With HSE, we obtain for HfTaC2(1 1 0) surface in No. 129 (film thickness 9.0 Å) a density of states within about 0.2 eV of the Fermi level of 0.174 states/eV per atom. With MACE-MPA-0 (machine-learned potential), we obtain for CrMn2Co in P4/mmm a lowest optical phonon at the zone centre (negative if imaginary) of 160.9 cm⁻¹. Calculations on HfPt2Au(1 1 0) surface in No. 123 (film thickness 7.3 Å) with HSE yield a work function of 4.8 eV. Calculations on a neutral Po vacancy in a sheet of RhPoBr (36-atom cell) with HSE yield a height between the outermost atoms of 3.050 Å, a mean outward shift of the defect site's first shell of neighbours of -0.062 Å and a largest shift of a host atom of 0.202 Å. Calculations on Fe3PdNi6 in No. 11 with GGA-PBEsol yield a longitudinal speed of sound in a polycrystal of 5.901 km/s, a transverse speed of sound in a polycrystal of 2.993 km/s and an elastic Debye temperature of 447.5 K. Calculations on a (1 0 0)-oriented surface of GdTe2 (gadolinium ditelluride) in No. 129 (film thickness 4.4 Å) with HISS yield a largest spin moment on one atom of 7.072 μB. With r2SCAN+rVV10, we obtain for an isolated sheet of SnBiSe in No. 156 (1L) a mean distance to the nearest neighbour of 2.845 Å, a height between the outermost atoms of 9.921 Å and a lattice constant a of 4.160 Å. With HSE06+D3(BJ), we obtain for a neutral S vacancy (site 1 of 2) in Ga8Te3Se3S2 in Cm (32-atom cell) a calculated widest gap near the Fermi level of 1.162 eV and a calculated gap between filled and empty levels of 1.162 eV. Calculations on Nb5In(1 1 0) surface in No. 123 (film thickness 7.2 Å) with r²SCAN yield a density of states within about 0.2 eV of the Fermi level of 1.324 states/eV per atom. With r²SCAN, we obtain for neutral Si(Au) (site 1 of 3) in Sr2Au4ZnSi3 in No. 115 (30-site supercell) a density of states within about 0.4 eV of the Fermi level of 0.362 states/eV per atom. With WC, we obtain for MgCd3Ga5 in No. 42 (remark: doubtful: it includes the strain energy of another functional's geometry) an energy of formation of 0.0 eV/atom. Calculations on MgCo in No. 227 with r²SCAN (remark: doubtful) yield an energy of formation of 0.0 eV/atom. Calculations on Nb(V) in V2CdCl6 in No. 12 (1/6 substitution) with GGA-PBEsol (remark: not the ground state; doubtful: it includes the strain energy of another functional's geometry) yield a substitution energy of 1.0 eV. With HSE, we obtain for Cs2AsF5(1 0 0) surface in No. 107 (film thickness 9.9 Å) an electron affinity of 1.2 eV. Calculations on the (010) surface of ScHf2Zr3N6 in C2/m (14.4 Å film) with HISS yield a work function of 2.8 eV. Calculations on S substituting for As in B2PAs in I-42d (1 in 10) with r²SCAN yield a lattice constant a of 4.648 Å, a lattice constant c of 9.275 Å, a mean distance from the doped site to its 4 nearest neighbours of 2.025 Å and a change in volume per atom of -0.793 %. With HSE, we obtain for P(Se) in a sheet of Mo2S2SeTe (1/6 substitution) a lattice constant a of 3.270 Å, a lattice constant b of 5.634 Å, a height between the outermost atoms of 3.631 Å, a mean distance from the doped site to its 3 nearest neighbours of 2.376 Å and a change in area per atom of 0.209 %. Calculations on Sr4CaBi2O2 in No. 123 with GGA-PBEsol yield a calculated band gap of 0.6 eV. Calculations on MgSc3Pd2 in P4/mmm with GGA-PBEsol yield an elastic constant C33 of 84.03 GPa, an elastic constant C44 of 45.21 GPa, a Poisson's ratio (Hill average) of 0.298, a longitudinal speed of sound in a polycrystal of 4.900 km/s, a transverse speed of sound in a polycrystal of 2.630 km/s and an elastic Debye temperature of 327.8 K. With DFT-LDA, we obtain for neutral Te(i) in ordered Cd0.2Zn0.8Te in No. 82 (30-site supercell, all Δμ = 0 relative to the elemental phases) (remark: doubtful: it includes the strain energy of another functional's geometry) a defect formation energy of 2.0 eV. With GGA-PBEsol, we obtain for Hg(Cd) in zincblende cadmium(II) selenide in No. 216 (1/16 substitution) a substitution energy of 0.7 eV. Calculations on Zr2NbCN2(11-20) surface in No. 164 (film thickness 9.6 Å) with r2SCAN+SOC (remark: doubtful: it includes the strain energy of another functional's geometry) yield a surface energy of 2.7 J/m2. Calculations on NaOsOCl4 in No. 12 with optB88-vdW yield a density of states within about 0.2 eV of the Fermi level of 0.743 states/eV per atom. Calculations on Rh substituting for Co in HfCo2B2 in I4/mmm (25% Rh) with TM yield a density of states within about 0.4 eV of the Fermi level of 0.411 states/eV per atom.